Simulation summary

| crystal | space group | case | theory | remark | result |
|---|---|---|---|---|---|
| Cs2NaCrF6 | Fm-3m | - | r2SCAN meta-GGA | - | Poisson's ratio (Hill average) 0.289; longitudinal speed of sound in a polycrystal 3.930 km/s; transverse speed of sound in a polycrystal 2.140 km/s; elastic Debye temperature 279.9 K |
| ordered Cd0.25Hg0.75S0.5Te0.25Se0.25 | Imm2 | Imm2 atomic arrangement with 50% mixed pairs | HSE06 hybrid DFT | doubtful: it includes the strain energy of another functional's geometry | energy relative to the Amm2 order -7.493 meV/atom |
| C10H16N2O3Te4 | C2/c | - | rVV10 | - | formation energy -0.1 eV per atom |
| Ti3VSiC2 | Cmcm | - | vdW-DF3-opt2 | - | volume 12 Å³ per atom |
| Li2PdAl | F-43m | - | GGA-PBEsol | - | longitudinal speed of sound in a polycrystal 5.188 km/s; transverse speed of sound in a polycrystal 2.751 km/s; elastic Debye temperature 382.1 K |
| IrWO4 | I41md | uniaxially strained by -1.6% along [100] | r2SCAN meta-GGA | - | lattice constant c 6.379 Å; density 10.99 g/cm³; mean distance to the nearest neighbour 1.955 Å; shortest distance from Ir to its first shell of neighbours 1.998 Å; longest distance from Ir to its first shell of neighbours 2.071 Å; mean transverse strain 0.320 % |
| Mn2Fe3Ni5 | P4/mmm | - | r2SCAN meta-GGA | doubtful: it relaxed to a cell whose proportions differ from the given one's by over 8% | bulk modulus 173 GPa |
| CaFe2Si2 | I4/mmm | at a pressure of 2 GPa | MS0 | - | density of states within about 0.2 eV of the Fermi level 0.377 states/eV per atom; spin polarisation near the Fermi level -44.54 %; largest spin moment on one atom 1.706 μB |
| UPtP2 | P4/nmm | - | r2SCAN meta-GGA | doubtful | formation energy -0.8 eV per atom |
| Ag2CdSiTe4 | Aem2 | - | GGA-PBEsol | doubtful: it relaxed to a cell whose proportions differ from the given one's by over 8% | formation energy -0.1 eV per atom |
| TiNi5Cu2 | I4/mmm | - | EAM (force field) | - | volume 12 Å³ per atom |
| ordered Sn1.5Ge0.5Pb5 | R3m | - | MS2 | - | density of states within about 0.4 eV of the Fermi level 0.260 states/eV per atom |
| Ba4TiRu3O12 | R-3m | at a pressure of 7.5 GPa | GGA-PBEsol | - | density of states within about 0.4 eV of the Fermi level 0.458 states/eV per atom; spin polarisation near the Fermi level -11.73 %; largest spin moment on one atom 0.722 μB |
| Ta7Mo | R-3m | uniaxially strained by +3.6% along [1-100] | SCAN+rVV10 | - | density of states within about 0.2 eV of the Fermi level 1.183 states/eV per atom |
| Mn2Pd3Ni5 | P4/mmm | - | optPBE-vdW | - | density of states within about 0.2 eV of the Fermi level 1.340 states/eV per atom; spin polarisation near the Fermi level -11.19 %; largest spin moment on one atom 3.231 μB |
| Nb3W4Mo | I4/mmm | at a pressure of 5 GPa | GGA-PBEsol | - | density of states within about 0.4 eV of the Fermi level 0.501 states/eV per atom |
| VPd5 | Cmmm | - | PBEsol+SOC | - | density of states within about 0.2 eV of the Fermi level 1.068 states/eV per atom; largest spin moment on one atom 0.802 μB; largest orbital moment on one atom, in size 0.013 μB |
| Li7Cu | Cmmm | [010]–[100] shear strain: +4.5% | r2SCAN meta-GGA | - | calculated band gap 0.0 eV |
| Rb2CdTiO4 | I-4 | - | GGA-PBEsol | - | static dielectric constant 13 |
| tetragonal CsPbBr3 | - | - | DD-RSH-CAM | - | calculated band gap 3.2 eV |
| ordered Mg0.25Zn0.75S0.25Te0.75 | Amm2 | [100] axis strained by +2%, remaining dimensions unchanged | HSE06 hybrid DFT | - | calculated band gap 1.4 eV |
| NbNi7 | Fm-3m | - | r2SCAN meta-GGA | doubtful: it includes the strain energy of another functional's geometry | formation energy 0.0 eV per atom |
| C4H3BrN2 | P21/c | at a pressure of 2 GPa | optB86b-vdW | - | calculated band gap 2.8 eV |
| Mo4Mn5CrFe2 | C2/m | - | r2SCAN meta-GGA | - | bulk modulus 301 GPa |